First-principles data

Calculations on In6Se5S (space group #8) with DFT-LDA yield a hole conductivity effective mass (directional harmonic mean) of 0.114 m0. With r2SCAN meta-GGA, we obtain for CdYO2Br (space group #11) (remark: doubtful) a hole conductivity effective mass (directional harmonic mean) of 3.175 m0. Calculations on a sheet of W2SSe2Te (space group Cm) (2 layers) with DFT-LDA (remark: doubtful) yield a hole conductivity effective mass (directional harmonic mean) of 1.882 m0. Calculations on YSc2In2N5 (space group #71) with DFT (PBEsol) yield a hole conductivity effective mass (directional harmonic mean) of 0.419 m0, a Hill-averaged shear modulus G_H of 106.8 GPa and a Hill Young's modulus E_H of 269.6 GPa. Calculations on K9Te3HF2 (space group P-3m1) with DFT (PBE) yield a hole conductivity effective mass (directional harmonic mean) of 0.802 m0. With DFT (PBE), we obtain for AlN (space group F-43m) (remark: doubtful) a hole conductivity effective mass (directional harmonic mean) of 0.652 m0. Calculations on ordered In0.75Ga0.25Se (space group #156) with PBE+D3(BJ) yield a hole conductivity effective mass (directional harmonic mean) of 0.130 m0. Calculations on ordered Sn0.5Si0.5O2 (space group #65) with DFT (PBEsol) yield a hole conductivity effective mass (directional harmonic mean) of 1.337 m0.